DFT results

MnBGe [No. 11] by DFT-PBEsol -> calculated E_g 0.00 eV
Sr5LaN4 [C2/m] by DFT-PBEsol -> calculated E_g 0.00 eV